Simulation summary

GaIn2AuBa (I4mm); DFT-r2SCAN; number of 5p electrons per indium atom in filled states: 2.2; In 5p-band center vs. E_F (occupied states): -3.02 eV; number of 4s electrons per gallium atom in filled states: 1.3; Ga 4s-band center vs. E_F (occupied states): -6.09 eV; number of 4p electrons per gallium atom in filled states: 2.5; Ga 4p-band center vs. E_F (occupied states): -2.63 eV
In5Ag3La2 (Cmc2_1); DFT-r2SCAN; number of 5s electrons per indium atom in filled states: 1.2; In 5s-band center vs. E_F (occupied states): -5.59 eV; number of 5p electrons per indium atom in filled states: 2.1; In 5p-band center vs. E_F (occupied states): -2.58 eV
RuVAs (P-62m); DFT-r2SCAN; number of 3d electrons per vanadium atom in filled states: 3.9; V 3d-band center vs. E_F (occupied states): -1.71 eV; number of 4d electrons per ruthenium atom in filled states: 7.3; Ru 4d-band center vs. E_F (occupied states): -2.77 eV; number of 4s electrons per arsenic atom in filled states: 1.5; As 4s-band center vs. E_F (occupied states): -12.60 eV
PtBi2LiO6 (P2_1/c); DFT-r2SCAN; number of 6s electrons per bismuth atom in filled states: 1.7; Bi 6s-band center vs. E_F (occupied states): -8.80 eV; number of 6p electrons per bismuth atom in filled states: 1.3; Bi 6p-band center vs. E_F (occupied states): -4.17 eV; number of 5d electrons per platinum atom in filled states: 7.5; Pt 5d-band center vs. E_F (occupied states): -4.39 eV
TcZnBa2O6 (Fm-3m); DFT-r2SCAN; number of 5p electrons per barium atom in filled states: 5.9; Ba 5p-band center vs. E_F (occupied states): -11.84 eV; number of 3d electrons per zinc atom in filled states: 9.9; Zn 3d-band center vs. E_F (occupied states): -6.02 eV; number of 4d electrons per technetium atom in filled states: 4.4; Tc 4d-band center vs. E_F (occupied states): -5.47 eV
Zr4SiC2 (Cmcm); DFT-r2SCAN; number of 4d electrons per zirconium atom in filled states: 2.9; Zr 4d-band center vs. E_F (occupied states): -2.39 eV; number of 3p electrons per silicon atom in filled states: 3.1; Si 3p-band center vs. E_F (occupied states): -2.65 eV; number of 2p electrons per carbon atom in filled states: 3.3; C 2p-band center vs. E_F (occupied states): -2.90 eV
Sc3Y2Ge4 (Pnma); DFT-r2SCAN; number of 4p electrons per germanium atom in filled states: 3.2; Ge 4p-band center vs. E_F (occupied states): -2.30 eV
Pt2ThKSb2 (P-3m1); r²SCAN+rVV10; number of 5d electrons per platinum atom in filled states: 9.0; Pt 5d-band center vs. E_F (occupied states): -3.38 eV; number of 5s electrons per antimony atom in filled states: 1.6; Sb 5s-band center vs. E_F (occupied states): -9.34 eV; number of 5p electrons per antimony atom in filled states: 3.7; Sb 5p-band center vs. E_F (occupied states): -2.62 eV